Simulation summary

When AgCO2 in P21/c is calculated with HSE06, the calculated minimum vertical gap between the valence and conduction bands is 4.06 eV and the calculated Eg^SOC is 4.00 eV.